DFT results

* uncoated RuO₂(110) substrate, ordered monolayer of the amine C18H39N (R-NH2 → RNH2*, R = octadecyl), 2.55 molecules per nm², 1 per cell: r²SCAN+rVV10 on rev-vdW-DF2 geometries (remark: this kind of calculation missed its lab check; r2SCAN+rVV10's magnetism here may be an artefact; such changes were mostly too negative; without spin, though the layer may be magnetic) change in work function on coating -1.76 eV
* OH⁻-mediated Si–Ge bond scission in the SiGe model cluster Si(OH)F₂-GeH₃ in water, 3 further explicit waters, etchant at 1 mol/L, associative path: LC-ωPBE-D3(BJ)/SMD//B3LYP-D4 (remark: this method missed its lab check; the change with temperature is unreliable; ωB97M-V's barriers for Ge and SiGe are far above those from measured etch rates) log10 of the Eyring rate per bond in s⁻¹ (80 °C, 1 mol/L of etchant) 5.6
* the reaction SiHCl3* → SiCl3* + H* on Si-terminated TaSi2(10-12) precovered with 6.5 I per nm², 1.53 nm² cell: optB88-vdW//rev-vdW-DF2 (remark: the same calculation in rev-vdW-DF2 missed its lab check on clean surfaces' barriers; the barrier may be too high, as the path starts above the reactants' lowest state; the surface itself rearranges; the layer rearranges into a higher form than its reference, and a lower one may exist; the search may have missed a lower arrangement of the layer) energy of the transition state relative to the gas-phase reactant 2.69 eV
* polar orthorhombic (Pca21) HfO2 with La on 3.12% of the cation sites and V on 3.12% of the cation sites, stress-free, one quasi-random Hf30LaVO64 cell: r²SCAN+rVV10 mean Bader charge of La 2.14 e, mean Bader charge of Hf 2.73 e, mean Bader charge of V 2.36 e, mean Bader charge of O -1.35 e
* initially bare Si(100), with buckled dimers (p(2×2)), then modified (added Br: 3.4 per nm²), recoil ejection of SiBr from the surface, kick along the outward normal to the group SiBr as a whole, which has 3 Si-Si bonds to the surface and whose Si lies 2.08 Å below the highest atom, 1.18 nm² cell at 0 K: r²SCAN molecular dynamics (remark: not checked against measurements) outward kinetic energy left to the SiBr once it has escaped (estimated after a recoil of 17.28 eV) 7.79 eV, outward kinetic energy left to the SiBr once it has escaped (estimated after a recoil of 21.51 eV) 13.30 eV
* self-trapped holes (a peroxide at charge +2) in amorphous In-Ga-Zn oxide (In:Ga:Zn = 2:3:1): HISS (remark: a learned potential made the glass; not checked against measurements, and a related check on crystals missed) standard deviation over sites at the top of the valence band of the transition level (+2/0) 0.27 eV, standard deviation over sites at the top of the valence band of the transition level above valence band (+2/0) 0.21 eV
* pristine (110) facet of Ta, ordered monolayer of the thiol C11H24S (R-SH → RS* + ½ H2, R = undecyl), 5.21 molecules per nm², 2 per cell: rev-vdW-DF2 (remark: not checked against measurements) reaction energy per molecule (from the uncoated surface and the gas, negative if favourable) -3.44 eV, reaction energy per area (from the uncoated surface and the gas, negative if favourable) -17.9 eV/nm², work function of the uncoated surface 5.06 eV
* Al(N(CH3)2)2(EtCp) adsorbed on Al-terminated Ni2Al3(10-11): r²SCAN+rVV10//rev-vdW-DF2 (remark: the same calculation in rev-vdW-DF2 missed its lab check on binding energies; an adsorbate's ring lies on the surface, and has nearly left its metal) harmonic free energy of adsorption at 10 Pa (200 °C) -1.80 eV, harmonic free energy of adsorption at 10 Pa (300 °C) -1.43 eV, harmonic free energy of adsorption at 10 Pa (400 °C) -1.06 eV
* tetragonal germanium(IV) oxide, nearest-neighbor Si_Ge–Vac_Ge pair, charge -2, C1 symmetry: HSE06 at r²SCAN's lattice mean distance from Si to 6 O neighbours (for the defect's Si) 1.792 Å
* titanium disilicide in No. 70, randomly distributed F_Si substitutional defects, 11.9 per 100 lattice sites, or 18% of the Si sites, atoms at rest, averaged over directions: r²SCAN + Kubo-Greenwood on PBEsol geometries (remark: the lattice partly rebuilt itself on relaxing) residual resistivity 188 μΩ cm, residual resistivity per defect concentration 16 μΩ cm per % of sites
* uncoated AlN(101̄0) substrate, ordered monolayer of the carboxylic acid C5H10O2 (R-COOH → RCOO* + H*, R = butyl, H* on a surface anion), 4.32 molecules per nm², 2 per cell: BEEF-vdW on rev-vdW-DF2 geometries (remark: this kind of calculation missed its lab check; such changes were mostly too negative) change in work function on coating (the step in the vacuum level, with no band bending) -0.68 eV
* W(CH₃)₆* splitting into W(CH₃)₅* and CH₃* on the (112) facet of tetragonal WSi₂, Si-terminated, with 14.5 Si per nm² preadsorbed, 1.24 nm² cell: rev-vdW-DF2 (remark: the search may have missed a lower arrangement of the layer) W-C distance in the transition state (breaking bond) 2.47 Å, magnitude of the transition state's imaginary frequency (rigid slab) 449 cm-1, net Bader charge on the adsorbate in the transition state -0.05 e, zero-point correction to the forward barrier -0.02 eV